{"formula": "W(110) surface covered by half a monolayer of oxygen on triply coordinated sites in a (2×1) pattern", "case": "butanethiol adsorbed, 1.13 nm² supercell, gas pressure 10 Pa", "xc": "transition-state theory on rev-vdW-DF2//r²SCAN+rVV10", "remark": "not checked against measurements", "log10 of the equilibrium fractional coverage by the intact molecule, ignoring reactions (250 °C)": -2.5}
{"formula": "amorphous Ta2O5 with 4.7 OH/nm²", "case": "MoOCl4 adsorbed, 1.27 nm² supercell, gas pressure 10 Pa", "xc": "transition-state theory on rev-vdW-DF2//r²SCAN+rVV10", "remark": "not checked against measurements; includes a surface proton's move; one patch of a glass that a learned potential made; the slab has a lower form", "log10 of the equilibrium fractional coverage by the intact molecule, ignoring reactions (250 °C)": -0.5}